Formula	Symmetry	Functional	ρ [g/cc]	Cohesive energy [eV/atom]	Total DOS at the Fermi energy [per eV per atom]
tetragonal Bi2InNa	P4/mmm	r²SCAN	7.98	2.17	0.41